Simulation summary

CdTe was studied in HSE06, where its computed bandgap energy equals 1.55 eV. Experiment gives it a band gap of 1.45 eV (cubic).